[TASK] triclinic C26H18Se2 (P-1), at 1 GPa (remark: doubtful): hole mass (harmonic mean over directions) = 3.520 m_e
[DFT (r2SCAN)] Tl2MnSiS4 (I-42m), on the lattice of Tl2MnSiSe4 (remark: doubtful): hole mass (harmonic mean over directions) = 1.970 m_e
[DFT-PBEsol] monoclinic CdZnSiO4 (P2/m): hole mass (harmonic mean over directions) = 1.294 m_e, median energy of the optical transitions = 9.101 eV
[DFT (r2SCAN)] trigonal Al6As5Sb (P3m1): hole mass (harmonic mean over directions) = 0.300 m_e, shear modulus (Hill average) = 42.27 GPa, Young's modulus (Hill average) = 105.9 GPa, elastic constant C11 = 134.9 GPa, elastic constant C12 = 42.80 GPa
[vdW-DF-cx] trigonal CaPbZn2O2S2 (P3m1) (remark: doubtful): hole mass (harmonic mean over directions) = 0.524 m_e
[DFT (LDA)] monoclinic ordered Ga0.75Al0.25N (Cm): hole mass (harmonic mean over directions) = 0.508 m_e
[DFT-PBEsol] hexagonal delafossite ScCuO2, uniaxially strained by +1.5% along [0001], zero transverse strain (remark: doubtful): hole mass (harmonic mean over directions) = 1.980 m_e
[GLLB-SC] tetragonal BaBiSe2F (P4/nmm), uniaxially strained by +0.5% along [110]: hole mass (harmonic mean over directions) = 0.316 m_e
[AM05] tetragonal PbCaSn2O6 (P4/mmm) (remark: doubtful): hole mass (harmonic mean over directions) = 1.436 m_e
[HSEsol] triclinic C18H14O2S2 (P-1) (remark: doubtful): hole mass (harmonic mean over directions) = 1.494 m_e
[DFT (LDA)] triclinic C2H2BClF3N (P-1) (remark: doubtful): hole mass (harmonic mean over directions) = 5.072 m_e
[OFR2] Ca2ZrPdO6 (Fm-3m): hole mass (harmonic mean over directions) = 1.922 m_e
[DFT-PBEsol] rhombohedral HgAl4Sb4Te (R3m): hole mass (harmonic mean over directions) = 0.158 m_e
[SCAN] trigonal SnHgS2 (P3m1): hole mass (harmonic mean over directions) = 0.590 m_e
[DFT-PBEsol] orthorhombic Cs2ZnSi (Cmcm): hole mass (harmonic mean over directions) = 0.462 m_e
[DFT (r2SCAN)] orthorhombic Pb2ZnS2Se (Cmc21), using the Cd2ZnS2Se cell parameters (remark: doubtful): hole mass (harmonic mean over directions) = 0.407 m_e
[DFT-PBEsol] rhombohedral Ca4ZnTe5 (R-3m): hole mass (harmonic mean over directions) = 0.310 m_e
[r2SCAN+rVV10] orthorhombic FeC4O4 (Ibam), uniaxially strained by +2% along [100]: hole mass (harmonic mean over directions) = 2.744 m_e, energy relative to the unstrained cell = 0.098 meV/atom, uniaxial stress, positive in tension = 0.461 GPa
[DFT (r2SCAN)] Sc2S2Te (I4/mmm): hole mass (harmonic mean over directions) = 0.421 m_e
[HLE17] trigonal ZrP2O6H2 (P-3m1), (0001) plane strained biaxially by -1.6% (remark: doubtful): hole mass (harmonic mean over directions) = 2.288 m_e
[DFT-PBEsol] cubic BaSiBr6 (Fm-3m) (remark: doubtful): hole mass (harmonic mean over directions) = 1.902 m_e
[rev-vdW-DF2] monoclinic CaPbCl4 (C2/m) (remark: doubtful): hole mass (harmonic mean over directions) = 0.924 m_e
[rVV10] triclinic C6H4F4I2N2 (P-1) (remark: doubtful): hole mass (harmonic mean over directions) = 1.417 m_e
[r2SCAN+D4] C6H4N2O4 (P21/c), at 4.5 GPa (remark: doubtful): hole mass (harmonic mean over directions) = 2.339 m_e
[DFT (r2SCAN)] orthorhombic CuNiSbS3 (P212121), (001) plane strained biaxially by -1%: hole mass (harmonic mean over directions) = 0.844 m_e, energy relative to the unstrained cell = 1.219 meV/atom, mean in-plane stress, positive in tension = -0.985 GPa
[PBEsol+D3] BiOF (R-3m): hole mass (harmonic mean over directions) = 1.524 m_e
[r2SCAN+SOC] orthorhombic NaK3ZrSe2S2 (Cmm2) (remark: doubtful): hole mass (harmonic mean over directions) = 5.163 m_e
[MGGAC] LiBiO2 (P4/nmm): hole mass (harmonic mean over directions) = 0.378 m_e, median energy of the optical transitions = 5.084 eV
[DFT (r2SCAN)] trigonal RuAgF6 (P-31c) (remark: doubtful): hole mass (harmonic mean over directions) = 2.177 m_e
[DFT (r2SCAN)] Ca3SiN3 (R-3): hole mass (harmonic mean over directions) = 1.003 m_e
[DFT (r2SCAN)] rhombohedral CsBrF2 (R-3m), using the CsClF2 cell parameters (remark: doubtful): hole mass (harmonic mean over directions) = 3.476 m_e
[rVV10] C28H16N2 (C2/c), +3.6% shear strain between [010] and [001] (remark: doubtful: the cell isn't fully relaxed): hole mass (harmonic mean over directions) = 4.405 m_e, energy relative to the unstrained cell = 0.128 meV/atom, shear stress = 0.068 GPa